When interstitial P (Pᵢ) in zinc-blende boron arsenide (charge state -1, free-carrier scattering neglected, defect concentration 1 × 10²⁰ cm⁻³) is calculated with PBEsol (partly with r2SCAN force constants) + T-matrix and Boltzmann transport (remark: the same calculation in r2SCAN missed its lab check on dopants that give free carriers; from a small supercell, whose images affect the defect strongly), the κL at 200 K is 176 W/m-K, the κL at 400 K is 100 W/m-K and the κL at 600 K is 78.2 W/m-K.
When interstitial H (Hᵢ) in zinc-blende gallium phosphide (charge state -1, free-carrier scattering neglected, defect concentration 1 × 10²⁰ cm⁻³) is calculated with HSE06 (partly with r2SCAN force constants) + T-matrix and Boltzmann transport (remark: the same calculation in r2SCAN missed its lab check on dopants that give free carriers; the defect's scattering is probably a little low; may not be converged in the phonon mesh), the κL at 200 K is 60.5 W/m-K, the κL at 400 K is 32.9 W/m-K and the κL at 600 K is 23.3 W/m-K.
We ran HSE06 (partly with r2SCAN force constants) + T-matrix and Boltzmann transport on a Hf-for-C substitution (HfC) in 4H-silicon carbide (4H, C h-site, q = 0, off-site relaxed Hf, akin to an interstitial plus adjacent vacancy, n_def = 1 × 10^20 cm^-3, directional average) (remark: the same calculation in r2SCAN missed its lab check; from a small supercell, whose images affect the defect strongly) and found that its κL at 200 K is 140 W/m-K, its κL at 400 K is 85.5 W/m-K and its κL at 600 K is 66.3 W/m-K.
When interstitial H (Hᵢ) in wurtzite aluminum nitride (defect charge -1, conc. 1E20 cm-3, w/o free-carrier scattering, directional avg.) is calculated with HSE06 (partly with r2SCAN force constants) + T-matrix and Boltzmann transport (remark: the same calculation in r2SCAN missed its lab check on dopants that give free carriers; the defect's scattering is probably a little low), the κL at 200 K is 465 W/m-K, the κL at 400 K is 183 W/m-K and the κL at 600 K is 115 W/m-K.
When a Sn-for-Si substitution (SnSi) in zinc-blende GeSi [F4̄3m, No. 216] (ordered model, charge q = 0, n_def = 1×10²⁰ cm⁻³) is calculated with r2SCAN + T-matrix and Boltzmann transport (remark: this method missed its lab check; the real, disordered material conducts heat much less well), the κL at 200 K is 72.2 W/m-K, the κL at 400 K is 42.3 W/m-K and the κL at 600 K is 31.4 W/m-K.
When a Na-for-Zn substitution (NaZn) in B4 zinc oxide (defect charge -1, conc. 1E20 cm-3, w/o free-carrier scattering, directional avg.) is calculated with r2SCAN + T-matrix and Boltzmann transport (remark: this method missed its lab check on dopants that give free carriers; the defect's scattering is probably a little low), the κL at 200 K is 61.8 W/m-K, the κL at 400 K is 28.8 W/m-K and the κL at 600 K is 18.1 W/m-K.
When interstitial H (Hᵢ) in cubic indium arsenide [F4̄3m, No. 216] (charge state +1, free-carrier scattering neglected, defect concentration 1 × 10²⁰ cm⁻³) is calculated with r2SCAN + T-matrix and Boltzmann transport (remark: this method missed its lab check on dopants that give free carriers; the defect's scattering is probably a little low; the host's gap nearly or wholly closes in this functional; rough, as an atom is too loosely held to be harmonic), the κL at 200 K is 17.1 W/m-K, the κL at 400 K is 9.69 W/m-K and the κL at 600 K is 6.71 W/m-K.
When interstitial C in MgO [Fm-3m] (neutral, 2 unpaired electrons, 1e20 defects/cm³) is calculated with HSE06 (partly with r2SCAN force constants) + T-matrix and Boltzmann transport (remark: the same calculation in r2SCAN missed its lab check; leaves out scattering by the defect's spin or reorientation), the κL at 200 K is 57.2 W/m-K, the κL at 400 K is 30.9 W/m-K and the κL at 600 K is 20.8 W/m-K.
We ran PBEsol (partly with r2SCAN force constants) + T-matrix and Boltzmann transport on an As-for-P substitution (AsP) in ZB indium phosphide (defect conc. 1E20/cm³, charge 0) (remark: the same calculation in r2SCAN missed its lab check) and found that its κL at 200 K is 52.6 W/m-K, its κL at 400 K is 25.1 W/m-K and its κL at 600 K is 15.3 W/m-K.
We ran PBEsol (partly with r2SCAN force constants) + T-matrix and Boltzmann transport on Pb on Ge's site in diamond-cubic Ge [Fd-3m] (neutral, 1e20 defects/cm³) (remark: the same calculation in r2SCAN missed its lab check; the host's gap nearly or wholly closes in this functional) and found that its κL at 200 K is 43.2 W/m-K, its κL at 400 K is 24.0 W/m-K and its κL at 600 K is 16.4 W/m-K.
We ran PBEsol (partly with r2SCAN force constants) + T-matrix and Boltzmann transport on a F-for-N substitution (FN) in c-boron nitride (charge state +2, free-carrier scattering neglected, defect concentration 1 × 10²⁰ cm⁻³) (remark: the same calculation in r2SCAN missed its lab check on dopants that give free carriers; the defect's scattering is probably a little low) and found that its κL at 200 K is 734 W/m-K, its κL at 400 K is 365 W/m-K and its κL at 600 K is 291 W/m-K.
We ran PBEsol (partly with r2SCAN force constants) + T-matrix and Boltzmann transport on a Na-for-Zn substitution (NaZn) in indium gallium zinc oxide [R3m, No. 160] (ordered structure, charge state -1, phonon-carrier scattering neglected, defect concentration 1×10²⁰ cm⁻³, directionally averaged) (remark: the same calculation in r2SCAN missed its lab check on dopants that give free carriers; the defect's scattering is probably a little low; the change in the bonds probably reaches beyond the atoms calculated; the real, disordered material conducts heat much less well) and found that its κL at 200 K is 35.8 W/m-K, its κL at 400 K is 15.3 W/m-K and its κL at 600 K is 9.63 W/m-K.